## gas-phase ion-pair formation e⁻ + SnMe(OMe)2 → Sn(OMe)2⁺ (rearranged) + CH3⁻ + e⁻
CCSD(T)//ωB97X-D3(BJ) results
remark: not checked against measurements
thermochemical threshold E_th(0 K): 9.12 eV